Simulation summary

Zn6HgTe7 (#160) / PET-OMAD-S (machine-learned potential) / formation energy from the elements: -0.4 eV/atom
Ga5AlAs5Sb (#156) / vdW-DF (remark: doubtful: it includes the strain energy of another functional's geometry) / formation energy from the elements: -0.3 eV/atom
TaNb2VO10 (Pm) / LDA (remark: doubtful: it includes the strain energy of another functional's geometry) / formation energy from the elements: -2.9 eV/atom
MgSn5O6 (Cm) / PBE (remark: doubtful: it includes the strain energy of another functional's geometry) / formation energy from the elements: -1.3 eV/atom
GeBiInTe4, two-dimensional structure / rev-vdW-DF2 / formation energy from the elements: -0.1 eV/atom
K2MgZnH6 (Fm-3m) / PBEsol / formation energy from the elements: -0.2 eV/atom
RuCo3Si8 (Cmmm) / PBEsol (remark: doubtful: it includes the strain energy of another functional's geometry) / formation energy from the elements: -0.5 eV/atom
cubic antiperovskite Ca3GeO (#221) / LDA / formation energy from the elements: -1.7 eV/atom